Calculated properties

## rock-salt GaTe
PBEsol results
electronic density of states near the Fermi level (within about 0.2 eV): 0.386 states/eV per atom
average Fermi velocity: 11.77 10⁵ m/s

## Ba2AuO2Br in R-3m
PBEsol+U results
volume per atom: 26 A^3/atom